Calculated properties

| formula | space group | system | method | remark | result | expt. |
|---|---|---|---|---|---|---|
| indium aluminum gallium nitride (In<sub>3</sub>Al<sub>2</sub>GaN<sub>6</sub>) | P31m, trigonal | - | PBEsol+D3(BJ) | - | m<sub>e</sub>* 0.13 m₀ | - |
| InBi<sub>2</sub>SbS<sub>2</sub>Te<sub>4</sub> | Pm, monoclinic | - | PBE+D3(BJ) | doubtful | m<sub>e</sub>* 0.13 m₀ | - |
| TiOBr | Pmmn, orthorhombic | two-dimensional (2D) nanosheet, 2L | rev-vdW-DF2 | doubtful | cleavage energy 0.23 J m⁻² | - |
| MnS2 | P-1 | sheet, 2 layers | PBE+D3(BJ) | - | harmonic average of the effective mass of holes over crystal directions 6.769 m₀ | - |
| LaCo3NiZn | P-6m2 | - | optB88-vdW | - | net spin moment 0.55 μB/atom | - |
| Ti-Nb-Co compound TiNbCo<sub>4</sub> | F-43m, cubic | - | RPBE | - | mean density of states in a window of roughly ±0.4 eV centred on E<sub>F</sub> 1.451 states/eV per atom; spin polarization near the Fermi level -9.29 %; maximum atom-resolved spin moment 0.371 Bohr magnetons | - |
| lithium titanium oxide (Li<sub>2</sub>TiO<sub>3</sub>) | C2/c, monoclinic | - | DFT (PBEsol) | - | static ε<sub>r</sub> 103.8 | Li2TiO3 (phase not stated): static permittivity 24.01 (ceramic, microwave, sintered with LiF aid at 950 C) |
| copper nickel iodide (CuNi<sub>2</sub>I<sub>6</sub>) | C2/m, monoclinic | - | HSEsol | not the ground state | maximum atom-resolved spin moment 1.478 Bohr magnetons | - |
| In<sub>3</sub>AlPAs<sub>2</sub>Sb | Pm, monoclinic | - | MACE-MPA-0 (machine-learned potential) | - | volume 28.5 Å³/atom | - |
| Si<sub>5</sub>P<sub>6</sub>O<sub>25</sub> | R-3, rhombohedral | neutral O vacancy (site 3 of 5), 36-atom host supercell | DFT (PBE) | - | average outward displacement of the defect's nearest neighbors -0.383 Å; maximum atomic displacement in the host lattice 0.383 Å | - |
| zirconium oxide (ZrO<sub>2</sub>) | P4<sub>2</sub>/nmc, tetragonal | (100) facet, t<sub>film</sub> = 7.2 Å | r2SCAN meta-GGA | - | surface energy γ 1.20 J m⁻² | ZrO2 (tetragonal, P42/nmc): mean surface energy 0.9 J/m² (nanostructure, surface enthalpy, nanocrystalline samples, area from XRD crystallite size, oxide melt solution calorimetry) |
| Fe5Co2MnPtNi | Pm | - | MACE-MPA-0 (machine-learned potential) | - | volume 12.2 Å³/atom | - |